## BeZnS2(010) surface in Cm, No. 8, 3.6 Å film
HSE results
avg. NN distance r_NN: 2.068 Å
film thickness t from the outermost nuclear positions: 2.381 Å
minimum nearest-neighbour distance: 1.996 Å

## In3AlN3As in Pm, No. 6, neutral indium on the aluminum site (InAl), 32-atom cell
r²SCAN results
DOS within ~0.4 eV of E_F: 0.124 states/eV per atom

## Ti6Mo2SiC3 in C2, No. 5, neutral silicon on the carbon site (SiC) (next to 1 Mo and 5 Ti), 24-atom cell
r²SCAN results
DOS within ~0.4 eV of E_F: 0.630 states/eV per atom

## Mo2P3As in Cm, neutral As-on-P antisite (next to 1 As and 4 Mo), 36-atom cell
r²SCAN results
DOS within ~0.4 eV of E_F: 0.173 states/eV per atom

## CaScZn4 in F-43m, No. 216, zirconium incorporated on the scandium sublattice (ZrSc), 1 in 4
r2SCAN+D3(BJ)+SOC results
substitution energy: 0.6 eV

## TaRu3Ge2(110) surface in P4/mmm, No. 123, 8.5 Å film
GGA-PBEsol results
E_surf: 1.8 J/m^2

## Cr4NiGaS8 in I-4m2, neutral S vacancy (next to 3 Cr and 1 Ni), 28-atom cell
r²SCAN results
remark: doubtful
net spin magnetization integrated over the cell: 23.84 μ_B
largest on-site spin moment: 3.154 μ_B

## TaW4Mo5(101) surface in P4/mmm, No. 123, 12.4 Å film
r²SCAN results
E_surf: 3.8 J/m^2

## Sn4As3S in Cmmm, No. 65
r2SCAN+rVV10 results
DOS within ~0.4 eV of E_F: 0.390 states/eV per atom

## SrNi5P2 in Immm, (100) surface, 9.1 Å film
r²SCAN results
work function: 3.7 eV

## V2Se3(001) surface in P-1, No. 2, 7.8 Å film
r²SCAN results
remark: not the ground state
avg. NN distance r_NN: 2.470 Å
film thickness t from the outermost nuclear positions: 6.416 Å
minimum nearest-neighbour distance: 2.400 Å

## CaMgP2Se6 in R3, No. 146
MGGAC results
direction-averaged hole mass m_h (harmonic mean): 1.406 m0